Calculated properties

| formula | symmetry | system | functional | remark | result | expt. |
|---|---|---|---|---|---|---|
| V₂H (divanadium hydride) | C222 | - | r2SCAN | - | d_max from V to its first coordination shell 1.778 Å | - |
| NiScSi | Pnma | - | PBE | - | total magnetic moment per atom 0.00 μB per atom | - |
| MoWS₄ | - | two-dimensional (2D) nanosheet, +1% biaxial strain in its plane | HSE06@PBE | - | theoretical smallest direct gap 2.149 eV | - |
| PdCr₂Ru | P4/mmm | - | PBEsol | - | calculated density 9.626 g/cc; mean nearest-neighbour (NN) spacing 2.584 Å; a-axis lattice constant 3.040 Å; lattice constant c 5.815 Å; average Cr-site bond length (14 nearest neighbors) 2.767 Å | - |
| Zr₃S₄Se₂ | P3m1 | - | SCAN | doubtful: it includes the strain energy of another functional's geometry | ΔHf -1.71 eV/atom | - |
| YAH (yttrium orthoaluminate) | - | - | PBEsol | - | ΔHf -3.32 eV/atom | YAlO3 (perovskite, Pnma): formation enthalpy = -1813.4 kJ/mol (298 K) |
| Ga₂AlIn₃Sb₆ | P31m | - | PET-OMat-S (machine-learned potential) | without LO-TO splitting | highest optical phonon frequency at Γ 274 cm-1 | - |
| Co₂RhIr | R-3m | - | r2SCAN | doubtful: it includes the strain energy of another functional's geometry | ΔHf 0.05 eV/atom | - |